Task: estimate the transition-state theory on rev-vdW-DF2//r²SCAN+rVV10 result for the reaction O-Si(OMe)3* + H2O → O-Si(OH)(OMe)2* + MeOH (co-reactant's ligand exchange; following O-H* + Si(OMe)4 → O-Si(OMe)3* + MeOH; the grafted Si is bonded to one O of the surface) on α-cristobalite SiO2(101) with 4.9 single silanols per nm² (1.63 nm² cell) (remark: r2SCAN+rVV10 missed its lab check on barriers; a higher saddle may lie on the way).
Answer: log10(r/s⁻¹) per free site from the gas at 1 Torr and 100 °C -5.1, log10(r/s⁻¹) per free site from the gas at 1 Torr and 200 °C -4.1, log10(r/s⁻¹) per free site from the gas at 1 Torr and 300 °C -3.4, log10(r/s⁻¹) per free site from the gas at 1 Torr and 400 °C -2.9, log10 of the rate constant (s⁻¹) for reaction from the adsorbed state at 100 °C -2.9 and log10 of the rate constant (s⁻¹) for reaction from the adsorbed state at 200 °C -0.1